Calculated properties

AuAl2 (Fm-3m), free-standing 1.49 nm thick (110) film, 7 atomic layers, 300 K, current along [001] by r²SCAN (remark: not checked against measurements) => ballistic conductance per unit width G/W 12.3 G₀/nm, ballistic conductance normalised to cross-sectional area 0.640 ×10¹⁵ S/m², (G$_{bal}$/A)/(G$_{bal}$/A)_bulk 0.872, conductivity ratio σ/σ$_{bulk}$ assuming equal, constant relaxation times 0.617
ZrSi2 (Cmcm), free-standing 1.1 nm thick (001) film, 6 atomic layers, 300 K, current along [1-10] by r²SCAN (remark: not checked against measurements) => ballistic conductance per unit width G/W 3.85 G₀/nm, ballistic conductance normalised to cross-sectional area 0.271 ×10¹⁵ S/m², (G$_{bal}$/A)/(G$_{bal}$/A)_bulk 1.20, conductivity ratio σ/σ$_{bulk}$ assuming equal, constant relaxation times 1.27
orthorhombic TiSi$_2$ (titanium silicide) (Fddd), free-standing 1.24 nm thick (010) film, a the smallest lattice constant and c the largest, thickness 18 atomic layers, Si outermost on each face with the cut 0.72 Å above the next Ti layer, ordered one-sided adsorption of 4.9 H atoms per square nanometer on top, conduction parallel to [100] at 300 K by r²SCAN (remark: not checked against measurements) => ballistic conductance per unit width G/W 8.09 G₀/nm, ballistic conductance normalised to cross-sectional area 0.507 ×10¹⁵ S/m², (G$_{bal}$/A)/(G$_{bal}$/A)_bulk 0.758, conductivity ratio σ/σ$_{bulk}$ assuming equal, constant relaxation times 0.497, ballistic conductance relative to the clean film along the same crystal direction 0.876
tetragonal TaAs (tantalum arsenide) (I4$_1$md), free-standing 2.93 nm thick (001) film, Ta-terminated upper face, dissimilar lower face, 20 atomic layers, 300 K, current flow along the in-plane <100> axis of lower conductance by r²SCAN (remark: not checked against measurements; magnetic here, unlike the bulk, perhaps spuriously) => ballistic conductance per unit width G/W 6.72 G₀/nm, ballistic conductance normalised to cross-sectional area 0.178 ×10¹⁵ S/m², (G$_{bal}$/A)/(G$_{bal}$/A)_bulk 4.35, conductivity ratio σ/σ$_{bulk}$ assuming equal, constant relaxation times 3.03, percentage of ballistic conductance carried by majority-spin electrons 44 %
Ti (P63/mmc), free-standing 0.45 nm thick (10-11) film, 4 atomic layers, both faces Ti-terminated and cut 0.37 Å above the next layer, 300 K, current along [11-2-3] by PBEsol on rescaled r²SCAN geometries (remark: not checked against measurements; very sensitive to the Fermi level) => ballistic conductance per unit width G/W 1.86 G₀/nm, ballistic conductance normalised to cross-sectional area 0.327 ×10¹⁵ S/m², (G$_{bal}$/A)/(G$_{bal}$/A)_bulk 0.458, conductivity ratio σ/σ$_{bulk}$ assuming equal, constant relaxation times 0.414, fraction of the ballistic conductance carried by the more conductive spin channel 50 %
tetragonal intermetallic Al$_3$Hf (I4/mmm), free-standing 0.23 nm thick (112) film, D0_22, 1 atomic layer thick, T = 300 K, transport along [11-1] by PBEsol on rescaled r²SCAN geometries (remark: not checked against measurements; the relaxation wasn't fully converged; functionals differ widely on its moments) => ballistic conductance per unit width G/W 3.33 G₀/nm, ballistic conductance normalised to cross-sectional area 1.10 ×10¹⁵ S/m², (G$_{bal}$/A)/(G$_{bal}$/A)_bulk 2.27, conductivity ratio σ/σ$_{bulk}$ assuming equal, constant relaxation times 1.84
cubic ZrN (zirconium nitride) (Fm-3m), free-standing 1.13 nm thick (110) film, 7-layer slab at 300 K, current in the [001] direction by r²SCAN (remark: not checked against measurements; magnetic here, unlike the bulk, perhaps spuriously) => ballistic conductance per unit width G/W 11.9 G₀/nm, ballistic conductance normalised to cross-sectional area 0.810 ×10¹⁵ S/m², (G$_{bal}$/A)/(G$_{bal}$/A)_bulk 0.771, conductivity ratio σ/σ$_{bulk}$ assuming equal, constant relaxation times 0.582, percentage of ballistic conductance carried by majority-spin electrons 51 %
hexagonal Os (P6$_3$/mmc), free-standing 1.08 nm thick (0001) film, 5-atomic-layer slab, ordered Cl adsorption on the top side at a coverage of 7.7 × 10¹⁴ atoms/cm², conduction along [11-20] at 300 K by r²SCAN (remark: not checked against measurements; the adsorbed atoms are so close that they probably repel and overlap) => ballistic conductance per unit width G/W 15.3 G₀/nm, ballistic conductance normalised to cross-sectional area 1.09 ×10¹⁵ S/m², (G$_{bal}$/A)/(G$_{bal}$/A)_bulk 0.932, conductivity ratio σ/σ$_{bulk}$ assuming equal, constant relaxation times 0.648, ballistic conductance relative to the clean film along the same crystal direction 0.696
cubic intermetallic PtAl (P2$_1$3), free-standing 3.1 nm thick (110) film, atomic layers: 54, termination: Al on Al/Pt (both surfaces), as-cut outer layer spacing: 0.65 Å, temperature: 300 K, current direction: [001] by RPBE on rescaled r²SCAN geometries (remark: not checked against measurements) => G$_{ball}$/W (ΔE$_F$ = -0.2 eV) 12.3 G₀/nm, G$_{ball}$/W (ΔE$_F$ = -0.1 eV) 10.2 G₀/nm, G$_{ball}$/W (ΔE$_F$ = +0.1 eV) 9.78 G₀/nm, G$_{ball}$/W (ΔE$_F$ = +0.2 eV) 9.03 G₀/nm
ScAl (Pm-3m), free-standing 1.19 nm thick (110) film, 5 atomic layers, 300 K, current along [001] by r²SCAN (remark: not checked against measurements) => ballistic conductance per unit width G/W 6.22 G₀/nm, ballistic conductance normalised to cross-sectional area 0.404 ×10¹⁵ S/m², (G$_{bal}$/A)/(G$_{bal}$/A)_bulk 1.06, conductivity ratio σ/σ$_{bulk}$ assuming equal, constant relaxation times 0.909
tetragonal NbAs (niobium arsenide) (I4$_1$md), free-standing 2.95 nm thick (001) film, thickness: 20 atomic layers, termination: asymmetric (Nb on top), top-side adsorbate: ordered F at 8.3 atoms/nm², temperature: 300 K, transport axis: in-plane <100> with the higher conductance by PBEsol on rescaled r²SCAN geometries (remark: not checked against measurements) => G$_{ball}$/W (ΔE$_F$ = -0.2 eV) 14.2 G₀/nm, G$_{ball}$/W (ΔE$_F$ = -0.1 eV) 12.3 G₀/nm, G$_{ball}$/W (ΔE$_F$ = +0.1 eV) 6.25 G₀/nm, G$_{ball}$/W (ΔE$_F$ = +0.2 eV) 6.25 G₀/nm
hexagonal WC (tungsten carbide) (P-6m2), free-standing 1.28 nm thick (0001) film, 9 atomic layers, W-terminated on both sides, ordered N adlayer of 6.8 atoms/nm² on the top surface, T = 300 K, transport along [11-20] by RPBE on rescaled r²SCAN geometries (remark: not checked against measurements) => G$_{ball}$/W (ΔE$_F$ = -0.2 eV) 8.02 G₀/nm, G$_{ball}$/W (ΔE$_F$ = -0.1 eV) 7.60 G₀/nm, G$_{ball}$/W (ΔE$_F$ = +0.1 eV) 6.65 G₀/nm, G$_{ball}$/W (ΔE$_F$ = +0.2 eV) 5.87 G₀/nm
hexagonal NbSi$_2$ (niobium silicide) (P6$_2$22), free-standing 0.78 nm thick (10-11) film, 20-layer slab, Si-terminated on both sides, outermost Si–Si interlayer spacing 0.67 Å before relaxation, transport along [1-210] at 300 K by PBEsol + non-self-consistent spin-orbit coupling on rescaled r²SCAN geometries (remark: not checked against measurements; partly reconstructed from the ideal cut) => ballistic conductance per unit width G/W 1.77 G₀/nm, ballistic conductance normalised to cross-sectional area 0.176 ×10¹⁵ S/m², (G$_{bal}$/A)/(G$_{bal}$/A)_bulk 0.488, conductivity ratio σ/σ$_{bulk}$ assuming equal, constant relaxation times 0.322
tetragonal intermetallic Ru$_2$Al$_3$ (I4/mmm), free-standing 0.44 nm thick (110) film, 2-layer slab at 300 K, current in the [1-10] direction by PBEsol on rescaled r²SCAN geometries (remark: not checked against measurements; functionals differ widely on its moments) => G$_{ball}$/W (ΔE$_F$ = -0.2 eV) 6.12 G₀/nm, G$_{ball}$/W (ΔE$_F$ = -0.1 eV) 6.12 G₀/nm, G$_{ball}$/W (ΔE$_F$ = +0.1 eV) 5.09 G₀/nm, G$_{ball}$/W (ΔE$_F$ = +0.2 eV) 4.54 G₀/nm
Al3Ir (P63/mmc), free-standing 1.94 nm thick (10-10) film, 16 atomic layers, both faces Al-terminated, 300 K, current along [1-210] by RPBE on rescaled r²SCAN geometries (remark: not checked against measurements; partly reconstructed from the ideal cut) => G$_{ball}$/W (ΔE$_F$ = -0.2 eV) 11.4 G₀/nm, G$_{ball}$/W (ΔE$_F$ = -0.1 eV) 10.1 G₀/nm, G$_{ball}$/W (ΔE$_F$ = +0.1 eV) 8.79 G₀/nm, G$_{ball}$/W (ΔE$_F$ = +0.2 eV) 7.84 G₀/nm
Ir (Fm-3m), free-standing 5.01 nm thick (100) film, 26 atomic layers, 300 K, current along [011] by r²SCAN (remark: not checked against measurements) => ballistic conductance per unit width G/W 107 G₀/nm, ballistic conductance normalised to cross-sectional area 1.66 ×10¹⁵ S/m², (G$_{bal}$/A)/(G$_{bal}$/A)_bulk 0.826, conductivity ratio σ/σ$_{bulk}$ assuming equal, constant relaxation times 0.717
cubic Rh (Fm-3m), free-standing 3.95 nm thick (111) film, 18-layer slab at 300 K, current in the [10-1] direction by r²SCAN (remark: not checked against measurements; magnetic here, unlike the bulk, perhaps spuriously; functionals differ widely on its moments) => G$_{ball}$/W (ΔE$_F$ = -0.2 eV) 96.9 G₀/nm, G$_{ball}$/W (ΔE$_F$ = -0.1 eV) 94.8 G₀/nm, G$_{ball}$/W (ΔE$_F$ = +0.1 eV) 94.1 G₀/nm, G$_{ball}$/W (ΔE$_F$ = +0.2 eV) 94.8 G₀/nm
cubic TaC (tantalum carbide) (Fm-3m), free-standing 1.79 nm thick (100) film, 8-layer slab at 300 K, current in the [011] direction by r²SCAN (remark: not checked against measurements) => G$_{ball}$/W (ΔE$_F$ = -0.2 eV) 22.0 G₀/nm, G$_{ball}$/W (ΔE$_F$ = -0.1 eV) 22.9 G₀/nm, G$_{ball}$/W (ΔE$_F$ = +0.1 eV) 25.2 G₀/nm, G$_{ball}$/W (ΔE$_F$ = +0.2 eV) 26.1 G₀/nm
Co (P63/mmc), free-standing 2.38 nm thick (0001) film, 12 atomic layers, 300 K, current along [11-20] by RPBE on rescaled PBEsol geometries (remark: not checked against measurements) => ballistic conductance per unit width G/W 34.0 G₀/nm, ballistic conductance normalised to cross-sectional area 1.08 ×10¹⁵ S/m², (G$_{bal}$/A)/(G$_{bal}$/A)_bulk 1.02, conductivity ratio σ/σ$_{bulk}$ assuming equal, constant relaxation times 1.03, percentage of ballistic conductance carried by majority-spin electrons 46 %
TaP (I41md), free-standing 1.83 nm thick (100) film, 11 atomic layers, 300 K, current along [010] by PBEsol + non-self-consistent spin-orbit coupling on rescaled r²SCAN geometries (remark: not checked against measurements; functionals differ widely on its moments) => ballistic conductance per unit width G/W 3.95 G₀/nm, ballistic conductance normalised to cross-sectional area 0.168 ×10¹⁵ S/m², (G$_{bal}$/A)/(G$_{bal}$/A)_bulk 4.71, conductivity ratio σ/σ$_{bulk}$ assuming equal, constant relaxation times 2.60
hexagonal TaSi$_2$ (tantalum silicide) (P6$_2$22), free-standing 1.31 nm thick (0001) film, 6-layer slab at 300 K, current in the [10-10] direction by r²SCAN (remark: not checked against measurements) => G$_{ball}$/W (ΔE$_F$ = -0.2 eV) 9.54 G₀/nm, G$_{ball}$/W (ΔE$_F$ = -0.1 eV) 9.07 G₀/nm, G$_{ball}$/W (ΔE$_F$ = +0.1 eV) 9.07 G₀/nm, G$_{ball}$/W (ΔE$_F$ = +0.2 eV) 8.77 G₀/nm
hexagonal MoP (molybdenum phosphide) (P-6m2), free-standing 1.13 nm thick (11-20) film, 7-atomic-layer slab, ordered Cl adsorption on the top side at a coverage of 5.6 × 10¹⁴ atoms/cm², conduction along [1-100] at 300 K by r²SCAN (remark: not checked against measurements; magnetic here, unlike the bulk, perhaps spuriously; functionals differ widely on its moments; the adsorbed atoms are so close that they probably repel and overlap) => G$_{ball}$/W (ΔE$_F$ = -0.2 eV) 4.03 G₀/nm, G$_{ball}$/W (ΔE$_F$ = -0.1 eV) 3.72 G₀/nm, G$_{ball}$/W (ΔE$_F$ = +0.1 eV) 4.27 G₀/nm, G$_{ball}$/W (ΔE$_F$ = +0.2 eV) 3.32 G₀/nm